{"compound": "YAg2Ga2", "space_group": "I4/mmm", "system": "at 10 GPa", "method": "HSE06 hybrid DFT", "N(E) within ~0.2 eV of EF [states/eV per atom]": 0.371}
{"compound": "orthorhombic Mn5Fe", "space_group": "Cmmm", "method": "MEAM (force field)", "volume [Å3/atom]": 12.4}
{"compound": "rock salt gallium mononitride", "space_group": "Fm-3m", "system": "(110)-plane biaxial strain: -0.75%", "method": "HSE06 hybrid DFT", "calculated direct gap Eg,dir [eV]": 4.299, "strain-induced change in total energy [meV/atom]": 1.914, "average in-plane stress (tensile positive) [GPa]": -4.486, "experiment": "unstrained GaN (2H, P63mc): band gap = 3.4 eV"}
{"compound": "rutile-type tungsten(IV) oxide", "system": "3 GPa", "method": "OFR2", "N(E) within ~0.2 eV of EF [states/eV per atom]": 0.292}
{"compound": "monoclinic Al5P2As2Sb", "space_group": "C2", "system": "in the unit cell of Ga5P2As2Sb", "method": "DFT (PBEsol)", "G_Hill [GPa]": 39.14, "E_Hill [GPa]": 100.7, "Poisson's ratio (Voigt–Reuss–Hill average)": 0.286, "isotropic aggregate VP [km/s]": 6.162, "speed of sound (shear waves, polycrystal) [km/s]": 3.371}
{"compound": "monoclinic Ni3PdPt4Ga4", "space_group": "Cm", "method": "SevenNet-l3i5 (machine-learned potential)", "bulk modulus K [GPa]": 157}
{"compound": "cubic PdIn", "space_group": "Pm-3m", "system": "(111)-plane biaxial strain: -1.5%", "method": "HSE06 hybrid DFT", "N(E) within ~0.2 eV of EF [states/eV per atom]": 0.249, "⟨vF⟩ [10⁵ m/s]": 14.29, "strain-induced change in total energy [meV/atom]": 2.976, "average in-plane stress (tensile positive) [GPa]": -2.259}
{"compound": "Ag2TlInS4", "space_group": "I-4", "method": "PET-OMat-S (machine-learned potential)", "heat of formation [eV per atom]": -0.30}
{"compound": "rhombohedral Sc3Hf2N4", "space_group": "R-3m", "system": "+1% uniaxial deformation along [0001]", "method": "DFT (PBEsol)", "volume [Å3/atom]": 12.7}
{"compound": "orthorhombic PdFe5B2", "space_group": "Immm", "system": "FM state", "method": "r2SCAN meta-GGA", "heat of formation [eV per atom]": -0.02}
{"compound": "V3Mo3Ge2", "space_group": "Pmm2", "method": "SG4", "calculated band gap [eV]": 0.00}
{"compound": "rhombohedral SnGe3", "space_group": "R3m", "method": "GFN1-xTB (tight binding)", "volume [Å3/atom]": 26.3}
{"compound": "hexagonal PtAl3", "space_group": "P63/mmc", "method": "DFT (PBEsol)", "remark": "doubtful", "N(E) within ~0.2 eV of EF [states/eV per atom]": 0.432}
{"compound": "tetragonal IrAl8", "space_group": "I4/mmm", "system": "(110)-plane biaxial strain: -1.5%", "method": "HISS", "calculated band gap [eV]": 0.00}
{"compound": "rhombohedral Hg2Cd5S4Se3", "space_group": "R3m", "method": "r2SCAN meta-GGA", "directionally averaged hole effective mass (harmonic mean) [m_0]": 0.208}
{"compound": "Rb2ScSbSe4", "space_group": "P2/m", "method": "vdW-DF-cx", "conduction-band effective mass [m_0]": 0.35}
{"compound": "rhombohedral RuCl2F6", "space_group": "R-3", "method": "r2SCAN+D3(BJ)", "net magnetization [μB/atom]": 0.22}
{"compound": "orthorhombic NbRuO4", "space_group": "Cmmm", "system": "in the unit cell of NbGeO4", "method": "v2-sregTM", "N(E) within ~0.2 eV of EF [states/eV per atom]": 0.412, "spin polarisation near the Fermi level [%]": -34.35, "largest on-site spin moment [μ_B]": 0.811}
{"compound": "MgInF5", "space_group": "C2/c", "method": "r2SCAN meta-GGA", "calculated direct gap Eg,dir [eV]": 5.537}
{"compound": "monoclinic silver metagermanate", "space_group": "Cc", "method": "SevenNet-l3i5 (machine-learned potential)", "lowest optical phonon frequency at Γ (imaginary shown as negative) [cm⁻¹]": 23.43}
{"compound": "Pd4AuIn", "space_group": "C2/m", "system": "+0.8% biaxial strain in the (001) plane", "method": "DFT-LDA", "calculated band gap [eV]": 0.00}
{"compound": "triclinic C10H6Br6N2O2", "space_group": "P-1", "method": "DD-PBE0", "calculated direct gap Eg,dir [eV]": 4.153}
{"compound": "triclinic Sr2Se3", "space_group": "P-1", "method": "HSE06 hybrid DFT", "remark": "doubtful", "directionally averaged hole effective mass (harmonic mean) [m_0]": 0.787}
{"compound": "monoclinic C4H9NO4Se", "space_group": "Pc", "method": "HSE06+D3(BJ)", "remark": "doubtful: the cell isn't fully relaxed", "calculated band gap [eV]": 5.21}